Computed values

Task: estimate the r²SCAN+rVV10 result for the reaction Zn-O + H2 → Zn-H + H-O of one molecule with one Zn-O bond in a-ZnSnO₃ (representative Zn–O bond of 1.99 Å, attacked Zn 4-coordinated by O, leaving O bonded to 4 Zn at 90°, 109° and 113° to the bond, pristine glass before the molecule arrives) (remark: a learned potential made the glass).
Answer: partial charge of the attacked zinc from Bader analysis 1.31 e and Bader charge on the leaving O atom -1.25 e

Q: What does r²SCAN+rVV10 give for the reaction Zn-O + HCl → Zn-Cl + H-O of one molecule with one Zn-O bond in amorphous Zn2SiO4 (at one 2.04 Å bond picked for a low transition state, with the attacked Zn bonded to 5 O, and the leaving O to 1 Si and 2 Zn at angles of 104° and 125° to the bond, in the product) (remark: a learned potential made the glass; other bonds change too; the molecule falls apart with no barrier)?
A: The partial charge of the attacked zinc from Bader analysis is 1.35 e, the Bader charge on the leaving O atom is -1.44 e, the q_Bader(Cl of the molecule) is -0.64 e and the Bader charge on the transferred H atom is 0.62 e.